Simulation summary

r2SCAN+rVV10 gives a shorted capacitor of tetragonal (P42/nmc) Hf0.5Zr0.5O2 (100) between O-ended RuO2(100) electrodes (8 cation planes thick, ordered alloy, clamped to the polar phase's lattice, pseudocubic indices, fourfold axis in the plane along the polar phase's long axis, rutile RuO2 strained to fit the film, abrupt single-domain model, at the wider of its two interfaces) (remark: not checked against measurements; an electrode reconstructed; the film reconstructed here) an area-normalised count of contacts from film zirconium to electrode ruthenium of 10.1 per nm², a length of the shortest contact between zirconium in the film and ruthenium in the electrode of 2.94 Å and an average Zr(film)–Ru(electrode) bond length of 3.53 Å.